When InCl$_3$ [C2/m, monoclinic] is calculated with r²SCAN+rVV10, the V/N is 26 A^3/atom.
We ran r²SCAN on Na$_3$ScF$_6$ [R3, rhombohedral] and found that its theoretical density is 2.83 g/cm^3 and its crystal binding energy relative to isolated atoms is 4.77 eV/atom. Measurements on Na3ScF6 (β, P21/c) find a density of 2.87 g/cm³ (X-ray density, X-ray diffraction).